Simulation summary

Crystal  Functional  Remark  ΔE for moving the solute from its most stable bulk Rh site to the segregation site (negative = downhill) [eV]
O diffusion in fcc Rh along the Σ3 (111) symmetric tilt grain boundary with tilt axis [11̄0]  RPBE  the same calculation in r2SCAN missed its lab check  -0.03